When Co on Zr's site in monoclinic ZrO2 in P21/c (charge +1, spin 2, about C1 symmetry, nucleus: O with 1 Co at 2.02 Å and 3 Zr at 2.17 to 2.51 Å, 2.02 Å from the atom with the most spin) is calculated with r2SCAN on HSE06 geometries (remark: a lower, rearranged state exists; the ground state is unsure; in a test radical the isotropic part was over 25% off the all-electron value), the ¹⁷O Fermi contact term is -4.23 MHz and the anisotropic part b of the ¹⁷O hyperfine interaction (A∥ = a_iso + 2b) is -1.85 MHz. We ran DD-PBE0 on HSE06 geometries on V_Al–H_i in theta-alumina (charge +1, spin 3/2, on the Al site with 4 O at a mean 1.77 Å, about Cs symmetry, nucleus: O with 3 Al at 1.75 to 1.85 Å, 2.65 Å from the atom with the most spin, mean of 2 alike) and found that its ¹⁷O Fermi contact term is -2.72 MHz, its anisotropic part b of the ¹⁷O hyperfine interaction (A∥ = a_iso + 2b) is -1.50 MHz, its ¹⁷O CQ is 3.71 MHz and its net spin within the atom's Voronoi cell is 0.025 electrons. We ran r2SCAN on HSE06 geometries on Nb on Hf's site next to a vacancy of O in monoclinic HfO2 in P21/c (charge -2, spin 1/2, on the O site with 4 Hf at a mean 2.20 Å, about C1 symmetry, nucleus: O with 3 Hf at 2.12 to 2.15 Å and 1 Nb at 2.26 Å, 2.26 Å from the atom with the most spin) (remark: in a test radical the isotropic part was over 25% off the all-electron value) and found that its ¹⁷O Fermi contact term is -6.43 MHz and its anisotropic part b of the ¹⁷O hyperfine interaction (A∥ = a_iso + 2b) is -3.87 MHz. When La_Zr–Y_Zr in ordered Hf0.5Zr0.5O2 in Pc (polar orthorhombic phase, Hf and Zr in alternate (001) planes, charge -1, spin 1/2, about C1 symmetry, nucleus: O with 1 Hf at 2.06 Å, 1 O at 2.12 Å, 1 Y at 2.23 Å and 1 La at 2.29 Å, with the most spin) is calculated with DD-PBE0 on HSE06 geometries (remark: this charge is never the stable one), the ¹⁷O Fermi contact term is -53.6 MHz, the anisotropic part b of the ¹⁷O hyperfine interaction (A∥ = a_iso + 2b) is -87.7 MHz, the ¹⁷O CQ is -9.50 MHz and the net spin within the atom's Voronoi cell is 0.538 electrons. We ran PBEsol on HSE06 geometries on C on Si's site next to Zr on Si's site in α-quartz SiO2 in P3221 (charge -1, spin 1/2, about C1 symmetry, nucleus: O with 1 C at 1.37 Å and 1 Si at 1.62 Å, 1.37 Å from the atom with the most spin) (remark: a lower, rearranged state exists) and found that its ¹⁷O Fermi contact term is -3.64 MHz, its anisotropic part b of the ¹⁷O hyperfine interaction (A∥ = a_iso + 2b) is -14.7 MHz, its ¹⁷O CQ is -8.14 MHz and its net spin within the atom's Voronoi cell is 0.082 electrons. When Pd_Ga in beta-gallium oxide (charge 0, spin 1/2, on the Ga site with 6 O at a mean 2.00 Å, about C1 symmetry, nucleus: O with 3 Ga at 1.88 to 2.13 Å and 1 Pd at 2.00 Å, 2.0 Å from the atom with the most spin) is calculated with HSE06 hybrid DFT, the ¹⁷O Fermi contact term is -11.2 MHz, the anisotropic part b of the ¹⁷O hyperfine interaction (A∥ = a_iso + 2b) is -2.59 MHz, the net spin within the atom's Voronoi cell is 0.010 electrons, the local s-channel spin population (PAW-sphere projection) is 0.001 electrons and the net p-electron spin within the atom's projector augmented-wave sphere is 0.008 electrons.